DFT results

Task: estimate the DFT (PBEsol) result for the tantalum tungsten nitride TaW2N3 (P-62c, #190) ((0001) in-plane biaxial strain of +2.4%, no out-of-plane cell relaxation).
Answer: N(E) within ~0.4 eV of EF 0.474 states/eV per atom, strain energy 30.93 meV atom⁻¹ and half-trace of the in-plane stress tensor (compression negative) 19.34 GPa

Task: estimate the DFT (PBE) result for the lead tin ruthenium oxide Pb3SnRu2O9 (P4/mmm, #123) ((110) in-plane biaxial strain of +1.5%, no out-of-plane cell relaxation) (remark: doubtful: the average over energy may be far from the value at the Fermi level itself, and can even change the other way).
Answer: N(E) within ~0.4 eV of EF 0.349 states/eV per atom and electron spin polarization in an energy window around EF -19.25 %

Q: What does LAK give for the zirconium titanium silicide ZrTi3Si8 (Amm2, #38) (+1.6% [010] uniaxial strain)?
A: The N(E) within ~0.4 eV of EF is 0.267 states/eV per atom.

Task: estimate the DFT (PBEsol) result for the lead tin niobium oxide Pb2SnNb3O9 (P-3m1, #164) (+0.8% isotropic strain within the (0001) plane).
Answer: N(E) within ~0.4 eV of EF 0.350 states/eV per atom, strain energy 0.227 meV atom⁻¹ and half-trace of the in-plane stress tensor (compression negative) 0.722 GPa